r2SCAN+D4 gives a (001)-oriented surface of ClLi (space group P42/mnm) (11.8 Å thick film) an electron affinity (EA) of 1.16 eV.
LDA gives the (100) surface of Zn2GaNO2 (space group Cmc21) (4.8 Å film) an electron affinity (EA) of 4.15 eV.
LDA gives a sheet of ZrSnS3Se (space group Cm) (2 layers) (remark: doubtful: the smearing may have much effect on the result) an electron affinity (EA) of 6.40 eV.
PBEsol predicts that a (0001)-oriented surface of AsLi3 (space group P63/mmc) (11.7 Å thick film) has an electron affinity (EA) of 1.97 eV.
HSE06+D3 gives a nanosheet of GaIn5S3Se3 (space group Cm) (1-layer-thick film) an electron affinity (EA) of 4.12 eV.
HSE06 predicts that a (11-20)-oriented surface of IO6PtRb (space group P312) (7.8 Å thick film) has an electron affinity (EA) of 4.78 eV.
PBEsol gives a (010)-oriented surface of Cu2HfSe5Sr2 (space group C2/m) (8.0 Å thick film) an electron affinity (EA) of 3.25 eV.
When GeTe (R3m) is measured, the electron affinity is 4.2 eV (2e+20 carriers per cm³, from Al-Al2O3-GeTe junction, tunnelling). HSE06 gives a (110)-oriented surface of GeTe (space group P4/m) (13.8 Å thick film) an electron affinity (EA) of 4.32 eV.
r2SCAN predicts that a (110)-oriented surface of N2OTaY (space group Pmc21) (9.4 Å thick film) has an electron affinity (EA) of 3.19 eV.
HISS+SOC gives a (100) surface slab of ordered Hg0.5Zn0.5S (approximately 10 Å thick, indexed in the unit cell of the ordered structure) an electron affinity (EA) of 4.06 eV.
PBEsol gives the (10-10) surface of Al3As2Sb (space group P63mc) (3.6 Å film) an electron affinity (EA) of 3.38 eV.
r2SCAN gives a (11-20)-oriented surface of NiO6Y2Zn (space group R-3) (8.1 Å thick film) an electron affinity (EA) of 5.84 eV.
r2SCAN predicts that a (001)-oriented surface of ErO4V (space group I41/a) (8.3 Å thick film) has an electron affinity (EA) of 4.85 eV.
r2SCAN gives a (11-20)-oriented surface of AsB3P2 (space group P3m1) (9.8 Å thick film) an electron affinity (EA) of 4.91 eV.
HSE06 predicts that the (11-20) surface of CsHgInCl6 (space group P312) (6.8 Å film) has an electron affinity (EA) of 3.67 eV.
r2SCAN predicts that a (010)-oriented surface of ordered In0.25Ga0.75P0.25Sb0.75 (space group P1) (6.4 Å thick film) has an electron affinity (EA) of 4.64 eV.